## In2PbF4 (space group I4/mmm), sheet, 4 layers
vdW-DF3-opt1 results
theoretical smallest direct gap: 1.895 eV